Within EAM (force field), Ni9Pt2Fe (Cmmm, orthorhombic) (under biaxial strain of +3% in the (001) plane) is found to have a mean atomic volume of 11.4 Å^3/atom.
Within DFT-r2SCAN, a 2D sheet of ordered In0.75Ga0.25Se0.75S0.25 (-1.5% in-plane biaxial strain) is found to have an electron effective mass of 0.21 mₑ.
Within DFT-PBEsol, Zr2LaKO6 (P4/mmm, tetragonal) is found to have an a of 4.089 angstrom, a unit-cell edge length c of 8.298 angstrom, a volumetric mass density of 5.463 g/cm^3 and a ⟨dNN⟩ of 2.214 angstrom.
Within SCAN, MoFeSn (P63/mmc) (-3% biaxial strain in the (0001) plane, other dimensions held) is found to have an electronic density of states near the Fermi level (within about 0.2 eV) of 0.482 states/eV per atom and a maximum atom-resolved spin moment of 2.471 μ_B.
ordered Mg0.5Zn0.5O (R-3m, rhombohedral) (under uniaxial strain of -2% in the [0001] direction) was studied in DFT-PBEsol (remark: without LO-TO splitting), where its ω_max(Γ) equals 618 1/cm.
Within rev-vdW-DF2, ZrGe5N8 (R-3m, rhombohedral) is found to have a mean atomic volume of 11.1 Å^3/atom.
Within MACE-MPA-0 (machine-learned potential), ordered Ga0.5Al0.5As0.25Sb0.75 (P-4m2, tetragonal) is found to have a formation energy per atom of -0.20 eV/atom.
GeSi2C3 (P63mc) (-1.6% biaxial strain in the (11-20) plane) was studied in GLLB-SC, where its electron effective mass equals 0.43 mₑ.